DFT results

DFT-r2SCAN run on Fe5Zn4 (space group I4/mmm, tetragonal) finished: density = 7.97 g/cm³, energy above competing phases = 33 meV/atom, cohesive energy = 3.22 eV/atom, states at Fermi level = 0.56 per eV per atom
r2SCAN+U with independent particles and HSE06's gap, where absorption reaches 1 per μm run on Fe9O10 (space group P-1), gap: HSE06, wavelength: 589, thickness: 500 (remark: by direct transitions alone, 0.11 eV above the indirect gap) finished: photon energy at which absorption reaches 1 per μm = 1.80 eV
DFT (r2SCAN) run on Mn5O8 (space group C2/m, monoclinic), start: r²SCAN finished: band gap of the r2SCAN run from which G0W0 starts = 0.82 eV
TASK run on LiBeP (space group P4/nmm, tetragonal) finished: theoretical excess of the least direct gap over the band gap in TASK = 0.46 eV
DFT-HSE06 run on Ag2GaBTe4 (space group I-4, tetragonal) finished: net moment = 0.0 μB per atom
DFT-r2SCAN run on LaLu3S6 (space group P21/m) finished: net moment = 0.0 μB per atom
DFT-r2SCAN run on Sc4OsPt3 (214) surface (space group P4/mmm, tetragonal) finished: surface energy = 1.8 J/m²
r2SCAN+rVV10 run on Hg2SnS4 (space group I-42m, tetragonal) finished: bulk modulus = 32 GPa